Simulation summary

An ordered monolayer of the aminosilane C15H35NSi (O-H* + R-SiMe2(NMe2) → O-SiMe2R* + HNMe2, R = undecyl) on hydroxylated α-Al2O3(0001), with 15.3 bridging OH per nm² (2.04 molecules per nm², 2 per cell) was studied in rev-vdW-DF2 (remark: not checked against measurements), where its per-molecule reaction energy ΔE_r (from the uncoated surface and gaseous reactant, ΔE_r < 0 favorable) equals -0.98 eV and its areal reaction energy ΔE/A (uncoated surface and gas as reference, ΔE < 0 favorable) equals -2.0 eV/nm².